r2SCAN run on Ca2 La1 Y1 (110) (space group P4mm, tetragonal), 10.5 Å thick film finished: D(E) averaged from about 0.2 eV below to about 0.2 eV above E_F = 1.359 states/eV per atom
PBEsol run on AgCu2Zn3 (space group P4/mmm), (110) surface, 6.0 Å film finished: surface energy = 1.34 J/m^2
r²SCAN+SOC run on In1 Pt2 Sc1 Sr1 (space group I-4m2, tetragonal), neutral C_i, 25 atoms/cell finished: D(E) averaged from about 0.4 eV below to about 0.4 eV above E_F = 0.509 states/eV per atom
r²SCAN+D3(BJ)-ATM run on BaMgTe2O7 (space group Ama2), Bi substituting for Te (4-fold site), 1 in 12 finished: net spin magnetization integrated over the cell = 1 μB, largest local spin magnetic moment μ_spin = 0.177 μB